Computed values

At the PBEsol level, a single adsorbed W atom on W(110) surface-alloyed with Si to 25% of the top layer (remark: not checked against measurements; the added element's arrangement is assumed) shows a hopping diffusion barrier in the easiest direction of 1.381 eV and a barrier for exchange with a surface atom of 0.586 eV.

According to r2SCAN+rVV10, a single Au adatom on one layer of pseudomorphic Au on Ru(0001) (remark: not checked against measurements; the added element's arrangement is assumed) has a hopping diffusion barrier in the easiest direction of 0.086 eV.

At the PBEsol level, a single adsorbed Mo atom on Mo(110) surface-alloyed with In to 25% of the top layer (remark: not checked against measurements; the added element's arrangement is assumed) shows a hopping diffusion barrier in the easiest direction of 1.841 eV and a barrier for exchange with a surface atom of 2.174 eV.

At the PBEsol level, an isolated Mo adatom on a pseudomorphic Pd monolayer on Cu(100) (remark: not checked against measurements; the adatom is metastable, as it's lower once it enters or rearranges the surface; the adatom is partly embedded, or the surface buckles under it; probably depends on the cell's size; functionals disagree on its spin; the added element's arrangement is assumed) shows a hopping diffusion barrier in the easiest direction of 0.499 eV and a barrier for exchange with a surface atom of 0.498 eV.